DFT results

Calculations on a Ga atom (bonded to 4 O; 3.73 Å from the defect) at interstitial H (charge +1; as a hydroxyl; nearest metals Zn at 2.6 Å, In at 2.6 Å, In at 2.7 Å, Ga at 3.3 Å and Ga at 3.6 Å) in amorphous InGaZnO4 with a low mass density of 4.75 g cm⁻³ with HSE06 on r²SCAN geometries (remark: such values missed their lab check; a learned potential made the glass; includes a lasting rearrangement of the glass; the sign means little, as η is near 1) yield a ⁷¹Ga quadrupolar coupling constant C_Q of 6.7 MHz.